Simulation summary

[PET-OMat-S (machine-learned potential)] monoclinic MgHgZnCdTe4 (No. 8): bulk modulus = 36 GPa
[PET-MAD-S 1.6+D3(BJ) (machine-learned potential)] tetragonal Al4PAs3 (No. 115), +3% equibiaxial strain in (001), other strain components zero: energy relative to the unstrained cell = 19.03 meV/atom, mean in-plane stress, positive in tension = 4.366 GPa
[r²SCAN] monoclinic AgAu2TeSe3I (No. 8), ε_[001] = +3%, uniaxial: volume = 29.5 Å³ per atom
[HSE] Nb2CSi (P63/mmc) (remark: without LO-TO splitting): highest zone-center phonon frequency = 632 cm⁻¹
[MACE-MPA-0 (machine-learned potential)] Ni3In (Pm-3m), +1.2% uniaxial strain along [001]: volume = 13.1 Å³ per atom
[r2SCAN+D3(BJ)-ATM] rhombohedral ScZn2SbO6 (No. 146), ε_[0001] = +3.6%, uniaxial: lowest optical phonon at the zone centre (negative if imaginary) = 93.47 cm⁻¹, mean electronic relative permittivity = 4.232, long-wavelength refractive index (mean over directions) = 2.057, birefringence (extraordinary less ordinary index) = 0.003
[PET-MAD-S 1.6 (machine-learned potential)] tetragonal CaRhN (No. 123): formation energy = -0.76 eV per atom
[r²SCAN] rhombohedral RuNi4 (No. 166): density of states within about 0.2 eV of the Fermi level = 1.367 states/eV per atom, spin polarisation near the Fermi level = -46.61 %, largest spin moment on one atom = 0.802 μB
[HSE] trigonal Cu2In2Sb (No. 164): lowest optical phonon at the zone centre (negative if imaginary) = 71.82 cm⁻¹
[MACE-MPA-0 (machine-learned potential)] tetragonal CaAg2TiS4 (No. 82): formation energy = -0.99 eV per atom
[PBEsol on HSE06 bands+SOC] trigonal GaAl2N3 (No. 164), ε_[11-20] = +1%, uniaxial: electron mobility at 300 K (mean over directions) = 529.2 cm²/(V s), electron mobility at 300 K (along the stress) = 595.0 cm²/(V s), electron mobility at 300 K (across the stress, on average) = 496.3 cm²/(V s), hole mobility at 300 K (mean over directions) = 51.25 cm²/(V s), hole mobility at 300 K (along the stress) = 15.00 cm²/(V s), hole mobility at 300 K (across the stress, on average) = 69.37 cm²/(V s)
[PET-OMat-S+D3(BJ) (machine-learned potential)] rhombohedral CsBrF6 (No. 166), +2.25% equibiaxial strain in (11-20): lowest optical phonon at the zone centre (negative if imaginary) = 23.00 cm⁻¹